When Al8Si (I4/mmm) is calculated with DFT-r2SCAN, the shear modulus is 37 GPa and the Young's modulus is 99 GPa.

We ran DFT-r2SCAN on ScHfN2 (C2/m) and found that its shear modulus is 187 GPa and its Young's modulus is 449 GPa.

When W23OsRh48 (Pm) is calculated with DFT-r2SCAN, the shear modulus is 150 GPa and the Young's modulus is 387 GPa.

When Nb2MoO8 (P1) is calculated with DFT-r2SCAN, the shear modulus is 56 GPa and the Young's modulus is 147 GPa.

When NaAsS2 (R-3) is calculated with r2SCAN+rVV10, the shear modulus is 12 GPa and the Young's modulus is 30 GPa.

We ran DFT-r2SCAN on LiCu2Si (Fm-3m) and found that its shear modulus is 63 GPa and its Young's modulus is 161 GPa.

When Sc4BSe3 (Cmmm) is calculated with DFT-r2SCAN, the shear modulus is 63 GPa and the Young's modulus is 153 GPa.

We ran r2SCAN+rVV10 on CsTbMgTe3 (Cmcm) and found that its shear modulus is 14 GPa and its Young's modulus is 35 GPa.

We ran DFT-r2SCAN on W3Re (Fm-3m) and found that its shear modulus is 168 GPa and its Young's modulus is 432 GPa.

When Cd2GeTe4 (I-4) is calculated with r2SCAN+rVV10, the shear modulus is 16 GPa and the Young's modulus is 41 GPa.

We ran r2SCAN+rVV10 on rock-salt SrSe and found that its shear modulus is 31 GPa and its Young's modulus is 76 GPa.

We ran DFT-r2SCAN on langasite-type La3Ga5HfO14 and found that its shear modulus is 49 GPa and its Young's modulus is 131 GPa.

When CsSnSe3 (P-1) is calculated with r2SCAN+rVV10, the shear modulus is 8 GPa and the Young's modulus is 21 GPa.

We ran r2SCAN+rVV10 on LiNi4Al8 (I4/mmm) and found that its shear modulus is 78 GPa and its Young's modulus is 194 GPa.

We ran DFT-r2SCAN on Zr2ZnAs (P21/m) and found that its shear modulus is 77 GPa and its Young's modulus is 193 GPa.

We ran DFT-r2SCAN on Sr2RhO4 (I4/mmm) and found that its shear modulus is 70 GPa and its Young's modulus is 180 GPa.

We ran DFT-r2SCAN on TlBaAg2Te4 (I4mm) and found that its shear modulus is 15 GPa and its Young's modulus is 39 GPa.

When perovskite LuGaO3 is calculated with r2SCAN+U, the shear modulus is 96 GPa and the Young's modulus is 249 GPa.

We ran DFT-r2SCAN on Cs2Sn2O3 (I213) and found that its shear modulus is 13 GPa and its Young's modulus is 34 GPa.

We ran DFT-r2SCAN on RbLuO2 (R-3m) and found that its shear modulus is 58 GPa and its Young's modulus is 144 GPa.

We ran r2SCAN+rVV10 on La3InTe6 (Cmc21) and found that its shear modulus is 18 GPa and its Young's modulus is 46 GPa.

We ran DFT-r2SCAN on TmBiO3 (Ibca) and found that its shear modulus is 38 GPa and its Young's modulus is 104 GPa.

We ran DFT-PBEsol on Zr2Al3C4 (P63/mmc) and found that its shear modulus is 156 GPa and its Young's modulus is 372 GPa. Experiment gives Zr2Al3C4 (P63mc) a shear modulus of 152 GPa (ceramic) and a Young's modulus of 362 GPa (ceramic).

We ran DFT-r2SCAN on Gd2Hg (I4/mmm) and found that its shear modulus is 30 GPa and its Young's modulus is 77 GPa.